Calculated properties

cubic zirconium (#225), (001) facet, 8.9 Å film | MEAM (force field) | surface energy σ: 2.53 J m⁻²; vs measured: Zr (α (hcp), P63/mmc): mean surface energy = 1.9 J/m²
β-silicon nitride, (0001) facet, 7.3 Å film | PET-OMat-S (machine-learned potential) | surface energy σ: 2.72 J m⁻²; vs measured: Si3N4 (phase not stated): mean surface energy = 1.8 J/m² (clean powder surface)
trigonal TaNbC (#156), (11-20) facet, 7.8 Å film | DFT (PBE) | surface energy σ: 3.23 J m⁻²
TaP (P-6m2), (11-20) surface, 6.6 Å film | DFT (PBE) | surface energy σ: 2.48 J m⁻²
CoRhAl2 (P4/mmm), (110) surface, 6.2 Å film | optB88-vdW (remark: doubtful: it includes the strain energy of another functional's geometry) | surface energy σ: 2.17 J m⁻²
C40 tantalum digermanide, (0001) facet, 11.2 Å film | DFT (PBE) (remark: doubtful: it includes the strain energy of another functional's geometry) | surface energy σ: 1.66 J m⁻²
monoclinic InGaPAs (#8), (010) facet, 6.1 Å film | DFT (PBEsol) | surface energy σ: 0.70 J m⁻²
orthorhombic platinum digermanide (#58), (100) facet, 14.6 Å film | DFT (PBE) | surface energy σ: 1.38 J m⁻²